Calculated properties

Crystal & Space group & Case & Method & Remark & Result & expt. \\
\hline
WNbO$_4$ & Cmmm, #65 & - & GGA-PBEsol & without LO-TO splitting & highest phonon wavenumber at q = 0 (without LO–TO splitting) 700 cm^-1 & - \\
cadmium indium selenide & I-42m, #121 & +2.4% equibiaxial strain in (001) & HSE06@PBE & - & calculated smallest valence-to-conduction band gap at the same k-point 1.441 eV & unstrained CdIn2Se4 (α, P-42m): smallest direct gap 1.65 eV (thermoreflectance) \\